Computed values

When a surface Al atom (bonded to 9 Al, and to Co of the adsorbate; 0.1 Å above the adsorbate-free surface's top heavy atom) beside the adsorbed product of the step Co(C5H5)(CO)* → Co(C5H5)* + CO* (earlier: CoCp(CO)2 dissociates at its bond to CO) on adsorbate-free Al(111) (θ = 0.91 nm⁻²) is calculated with RPBE ΔSCF on r²SCAN+rVV10 geometries (remark: its lab check passed, but had no case like this; the product may have lower forms), the Al 2p3/2 binding energy (referenced to the Fermi level, calibrated to one measured line) is 72.79 eV and the Al 2p3/2 chemical shift referenced to the substrate's own Al 2p3/2 line is 0.15 eV.
We ran r²SCAN ΔSCF on r²SCAN+rVV10 geometries on an Al atom (bonded to O and 2 C, and to N of the surface) of intact adsorbed AlMe2(OiPr) on bare (0001) β-Si3N4 (θ = 0.67 nm⁻²) (remark: its lab check passed, but had no case like this; the surface is metastable, as it has a lower form; its calibration, in a metal, may not carry over; at best metastable, as a reacted form is lower) and found that its Al 2p3/2 binding energy (referenced to the vacuum level of the adsorbate-free surface, calibrated to one measured line) is 80.86 eV.
When an Al atom (bonded to 3 O, and to O of the surface) of intact adsorbed Al(OEt)3 on low-cristobalite SiO2 (101) facet terminated by single silanols at 4.9/nm² (θ = 0.61 nm⁻²) is calculated with r²SCAN ΔSCF on r²SCAN+rVV10 geometries (remark: its lab check passed, but had no case like this; its calibration, in a metal, may not carry over), the Al 2p3/2 binding energy (referenced to the vacuum level of the adsorbate-free surface, calibrated to one measured line) is 79.62 eV.